DFT results

O vacancy in the vicinity of the a-In3GaZn2O8/a-HfO2 interface, 2.8 Å into the amorphous In3GaZn2O8 from interface 2, total charge +2, reaction: H in the O vacancy + H on a nearby anion → the vacancy + H2 by HISS (remark: one path at one site in one model; the reactants have a lower arrangement; not checked against measurements) => forward activation energy 0.71 eV, energy of the final state relative to the initial state 0.56 eV
O vacancy near the SiO2/Si0.5Ge0.5(001) interface, Si0.5Ge0.5 coherently strained to Si, 0.9 Å into the Si0.5Ge0.5 from interface 1, total charge +1, reaction: Si-H-Si → Si-Si + H on a nearby anion by DFT-r2SCAN (remark: one path at one site in one model; not checked against measurements) => forward activation energy 1.83 eV, back-reaction barrier, E_b,rev 0.92 eV, energy of the final state relative to the initial state 0.92 eV
non-defect O atom near the interface of a-In2O3 with an a-HfO2 overlayer, 5.5 Å into the amorphous HfO2 from interface 2, total charge +1, reaction: O-H → H on another O, sought towards the channel's middle by DFT-r2SCAN (remark: one path at one site in one model; the reactants have a lower arrangement; not checked against measurements) => forward activation energy 0.31 eV, energy of the final state relative to the initial state 0.20 eV
a Ge dangling bond (backed by two Ge and one Si) near the interface of SiO2 on relaxed Si0.25Ge0.75(001), 0.5 Å into the Si0.25Ge0.75 from interface 2, total charge 0, reaction: Ge• + H2 → Ge-H + H by LC-ωPBE (remark: one path at one site in one model; the released atom ends up bonded, not free; more than one step, with one saddle converged; the same calculation in HSE06 missed its lab check) => forward activation energy 1.30 eV
regular Ga-O bond near the interface of amorphous Al2O3 on β-Ga2O3(-201), 1.8 Å into the β-Ga2O3 from interface 1, total charge 0, reaction: Ga-O + H2 → Ga-H + H-O by DFT-r2SCAN (remark: one path at one site in one model; an end point may not be fully relaxed; the reactants have a lower arrangement; not checked against measurements) => forward activation energy 1.16 eV
O vacancy in the vicinity of the a-InGa3Zn2O8/a-HfO2 interface, 2.6 Å into the amorphous InGa3Zn2O8 from interface 2, total charge +1, reaction: H in the O vacancy → the vacancy + H on a nearby anion by DFT-r2SCAN (remark: one path at one site in one model; not checked against measurements) => forward activation energy 1.48 eV
O vacancy near the amorphous SiO2/amorphous InGaZnO4 interface (model 2), 1.8 Å into the amorphous SiO2 from interface 1, total charge 0, reaction: Si-Si + H2O → Si-OH + H-Si by RPBE (remark: one path at one site in one model; the bonds that change differ from those named; may include a change elsewhere in the stack; more than one step, with one saddle converged; not checked against measurements) => forward activation energy 0.57 eV, back-reaction barrier, E_b,rev 1.97 eV
regular As-As bond near the Al2O3/As-terminated In0.5Ga0.5As(001) interface, 1.2 Å into the In0.5Ga0.5As from interface 1, the upper As-terminated (001) face of In0.5Ga0.5As against Al2O3, total charge 0, reaction: among the atoms of As-As + H2, a step that breaks As-As and H-H and forms As-H and As-H by HISS (remark: one path at one site in one model; a more direct path may be much lower; not checked against measurements) => forward activation energy 1.14 eV, back-reaction barrier, E_b,rev 0.82 eV
threefold-coordinated N with a dangling bond (bonded to three Ga) near Si3N4/GaN interfaces on polar GaN faces, 1.0 Å into the GaN from interface 2, the N face, (000-1), of GaN against Si3N4, total charge 0, reaction: among the atoms of N• + H2, a step that breaks N-Si and forms N-H and Si-N by r2SCAN+rVV10 (remark: one path at one site in one model; a more direct path may be much lower; not checked against measurements) => forward activation energy 1.09 eV
a regular Si-Si bond near the interface of Si4O5N2 on Si(001), 0.1 Å into the amorphous Si4O5N2 from interface 2, total charge 0, reaction: Si-Si + H2 → Si-H + H-Si by RPBE (remark: one path at one site in one model; more than one step, with one saddle converged; not checked against measurements) => forward activation energy 1.94 eV, back-reaction barrier, E_b,rev 0.86 eV
In DB (neighbors: 2 As, 1 O) near the HfO2/InAs(001) interface (In-terminated InAs), 0.3 Å into the InAs from interface 1, the upper cation-terminated (001) face of InAs against HfO2, total charge 0, reaction: In-H → bare In + H in a nearby bond by DFT-HSE06 (remark: one path at one site in one model; the bonds that change differ from those named; not checked against measurements) => forward activation energy 1.40 eV, back-reaction barrier, E_b,rev 0.23 eV, energy of the final state relative to the initial state 1.18 eV
threefold-coordinated Si atom with one dangling bond and three Si neighbours, near the interface between Si2N2O and Si(001), 1.0 Å into the Si from interface 2, total charge 0, reaction: Si-H + HF → Si-F + H2 by r2SCAN+rVV10 (remark: one path at one site in one model; the bonds that change differ from those named; not checked against measurements) => forward activation energy 1.55 eV, back-reaction barrier, E_b,rev 2.09 eV, energy of the final state relative to the initial state -0.54 eV
non-defect O atom near the interface of a-InGa3Zn2O8 with an a-Al2O3 overlayer, 3.1 Å into the amorphous Al2O3 from interface 2, total charge +1, reaction: O-H → H on another O, sought towards the channel's middle by DFT-HSE06 (remark: one path at one site in one model; not checked against measurements) => forward activation energy 0.21 eV, back-reaction barrier, E_b,rev 0.28 eV, energy of the final state relative to the initial state -0.07 eV
threefold-coordinated Ge atom with one dangling bond and three Ge neighbours, near the interface between GeO2 and Ge(001), 1.5 Å into the Ge from interface 2, total charge 0, reaction: Ge-H → bare Ge + H on a nearby anion by HISS (remark: one path at one site in one model; not checked against measurements) => forward activation energy 0.87 eV, back-reaction barrier, E_b,rev 0.25 eV, energy of the final state relative to the initial state 0.63 eV
near-interfacial V_O in Si0.75Ge0.25(001)/SiO2/HfO2 (Si0.75Ge0.25 pseudomorphic to Si), 1.2 Å into the amorphous SiO2 from interface 1, the upper (001) face of Si0.75Ge0.25 against SiO2, total charge 0, reaction: Si-Si + H2 → Si-H + H-Si by RPBE (remark: one path at one site in one model; not checked against measurements) => forward activation energy 2.19 eV, back-reaction barrier, E_b,rev 2.52 eV, energy of the final state relative to the initial state -0.33 eV
threefold-coordinated Si atom (C_3≡Si•) near the interface of SiO2 on polar 4H-SiC faces, 0.8 Å into the 4H-SiC from interface 1, the Si face, (0001), of 4H-SiC against SiO2, total charge 0, reaction: Si-H + HF → Si-F + H2 by RPBE (remark: one path at one site in one model; not checked against measurements) => forward activation energy 1.39 eV, back-reaction barrier, E_b,rev 1.84 eV, energy of the final state relative to the initial state -0.45 eV
threefold-coordinated Ge atom with one dangling bond and three Ge neighbours, near the interface between Al2O3 and Ge(001), 0.7 Å into the Ge from interface 1, the upper (001) face of Ge against Al2O3, total charge 0, reaction: Ge• + H2O → Ge-OH + H by r2SCAN+rVV10 (remark: one path at one site in one model; the released atom ends up bonded, not free; the start is hardly a minimum; not checked against measurements) => forward activation energy 0.01 eV
an O vacancy near the interface of amorphous Al2O3 on bixbyite In2O3(001), 5.2 Å into the amorphous Al2O3 from interface 1, total charge 0, reaction: the O vacancy + H2 → 2 H on its cations by r2SCAN+rVV10 (remark: one path at one site in one model; not checked against measurements) => forward activation energy 0.81 eV, back-reaction barrier, E_b,rev 2.30 eV, energy of the final state relative to the initial state -1.49 eV
Si dangling-bond center with three Si-O back bonds near the interface of nitrided SiO2 on (110)-oriented Si, 6.1 Å into the amorphous SiO2 from interface 1, total charge 0, reaction: Si• + H2 → Si-H + H by DFT-r2SCAN (remark: one path at one site in one model; the same calculation in HSE06 missed its lab check) => forward activation energy 0.46 eV, back-reaction barrier, E_b,rev 0.06 eV, energy of the final state relative to the initial state 0.40 eV
missing oxygen atom near the interface of o-Hf0.5Zr0.5O2(100) on a-SiO2, 0.3 Å into the orthorhombic Hf0.5Zr0.5O2 from interface 1, total charge +1, reaction: H in the O vacancy → the vacancy + H on a nearby anion by DFT-HSE06 (remark: one path at one site in one model; not checked against measurements) => forward activation energy 1.30 eV, back-reaction barrier, E_b,rev 0.81 eV, energy of the final state relative to the initial state 0.50 eV
an O vacancy near the interface of amorphous Al2O3 on amorphous In3GaZn2O8, 2.4 Å into the amorphous In3GaZn2O8 from interface 2, total charge 0, reaction: the O vacancy + H2 → 2 H on its cations by RPBE (remark: one path at one site in one model; not checked against measurements) => forward activation energy 1.35 eV, back-reaction barrier, E_b,rev 0.47 eV, energy of the final state relative to the initial state 0.89 eV
O vacancy in the vicinity of the a-InGaZnO4/a-HfO2 interface, 1.0 Å into the amorphous InGaZnO4 from interface 1, total charge +1, reaction: H in the O vacancy → the vacancy + H on a nearby anion by HISS (remark: one path at one site in one model; may include a change elsewhere in the stack; not checked against measurements) => forward activation energy 0.78 eV
a Si dangling bond (backed by three Si) near the interface of SiO2 on Si0.75Ge0.25(001) strained to Si, 0.8 Å into the Si0.75Ge0.25 from interface 2, total charge 0, reaction: Si-F + H2O → Si-OH + HF by DFT-HSE06 (remark: one path at one site in one model; may include a change elsewhere in the stack; not checked against measurements) => forward activation energy 0.69 eV, back-reaction barrier, E_b,rev 0.39 eV, energy of the final state relative to the initial state 0.30 eV
an O vacancy near the interface of amorphous La2O3 on amorphous SiO2, 0.5 Å into the amorphous La2O3 from interface 1, total charge +2, reaction: H in the O vacancy + H on a nearby anion → the vacancy + H2 by DFT-r2SCAN (remark: one path at one site in one model; more than one step, with one saddle converged; not checked against measurements) => forward activation energy 3.47 eV
Si dangling bond back-bonded to two Si and one O near the interface of the HfO2/SiO2/Si(001) stack, 0.6 Å into the Si from interface 1, the upper (001) face of Si against SiO2, total charge 0, reaction: Si• + H2 → Si-H + H by DFT-r2SCAN (remark: one path at one site in one model; the released atom ends up bonded, not free; the same calculation in HSE06 missed its lab check) => forward activation energy 1.18 eV, back-reaction barrier, E_b,rev 0.70 eV, energy of the final state relative to the initial state 0.48 eV
V_O near the Al2O3/Al0.25Ga0.75N(0001) interface, 0.8 Å into the amorphous Al2O3 from interface 1, the Ga face, (0001), of Al0.25Ga0.75N against Al2O3, total charge +1, reaction: H in the O vacancy → the vacancy + H on a nearby anion by DFT-HSE06 (remark: one path at one site in one model; not checked against measurements) => forward activation energy 1.99 eV, back-reaction barrier, E_b,rev 0.70 eV, energy of the final state relative to the initial state 1.28 eV
arsenic dangling bond backed by two gallium atoms in the vicinity of the interface of Al2O3 with arsenic-terminated GaAs(001), 0.7 Å into the GaAs from interface 1, the upper As-terminated (001) face of GaAs against Al2O3, total charge 0, reaction: As• + H2 → As-H + H by DFT-r2SCAN (remark: one path at one site in one model; a route with other bond changes is lower; the released atom ends up bonded, not free; not checked against measurements) => forward activation energy 0.45 eV
Ga dangling bond back-bonded to three N atoms near the interface of SiO2 on the polar faces of Al0.25Ga0.75N, 0.6 Å into the Al0.25Ga0.75N from interface 1, the metal face, (0001), of Al0.25Ga0.75N against SiO2, total charge +1, reaction: Ga-H + H on an anion → bare Ga + H2 by HISS (remark: one path at one site in one model; the reactants have a lower arrangement; not checked against measurements) => forward activation energy 0.46 eV, energy of the final state relative to the initial state 0.30 eV
twofold-coordinated O with a dangling bond (bonded to two Hf) near the a-HfO2/monolayer-WSe2 interface, 1.2 Å into the amorphous HfO2 from interface 2, total charge 0, reaction: O-H → bare O + H on a nearby anion by HSE06+D3(BJ) (remark: one path at one site in one model; may include a change elsewhere in the stack; not checked against measurements) => forward activation energy 0.39 eV, back-reaction barrier, E_b,rev 0.22 eV, energy of the final state relative to the initial state 0.16 eV
a regular O atom near the interface of amorphous HfO2 on amorphous InGaZn4O7, 6.6 Å into the amorphous InGaZn4O7 from interface 2, total charge +1, reaction: O-H → H on another O, sought towards the channel's middle by DFT-HSE06 (remark: one path at one site in one model; not checked against measurements) => forward activation energy 0.18 eV, back-reaction barrier, E_b,rev 0.45 eV, energy of the final state relative to the initial state -0.27 eV
O vacancy in the vicinity of the a-InGaZnO4/a-Al2O3 interface, 1.5 Å into the amorphous InGaZnO4 from interface 1, total charge +2, reaction: H in the O vacancy + H on a nearby anion → the vacancy + H2 by DFT-HSE06 (remark: one path at one site in one model; not checked against measurements) => forward activation energy 1.39 eV
•Ga≡As3 defect near the HfO2/GaAs(110) interface, 1.0 Å into the GaAs from interface 2, the lower (110) face of GaAs against HfO2, total charge 0, reaction: Ga• + H2 → Ga-H + H by HISS (remark: one path at one site in one model; the released atom ends up bonded, not free; not checked against measurements) => forward activation energy 0.72 eV, back-reaction barrier, E_b,rev 0.89 eV, energy of the final state relative to the initial state -0.17 eV